First-principles data

Within r²SCAN+rVV10, a surface Zn atom (bonded to 3 O, and to F of the adsorbate; level with the adsorbate-free surface's top heavy atom) beside intact adsorbed MoF6 on wurtzite (B4) ZnO with a bare (10-10) surface (surface coverage 0.75 nm⁻²) (remark: at best metastable, as a reacted form is lower; a bond of the surface opens) is found to have a d_min(Zn–O) of 1.93 Å, a maximum bond distance r_max(Zn–O) of 1.99 Å and a Zn–F bond length to the adsorbate of 2.04 Å.